Simulation summary

| Formula | Space group | Functional | Remark | Enthalpy of formation [eV atom⁻¹] |
|---|---|---|---|---|
| K3AgCl4 | Pm-3m | DFT-r2SCAN | doubtful: it includes the strain energy of another functional's geometry | -1.8 |
| TiTaCu2 | Fm-3m | DFT-PBE | doubtful: it includes the strain energy of another functional's geometry | 0.1 |
| HfZr2N3 | P-3m1 | WC | doubtful: it includes the strain energy of another functional's geometry | -2.2 |
| Pb2MgSe2Te | I4/mmm | DFT (LDA) | - | -0.6 |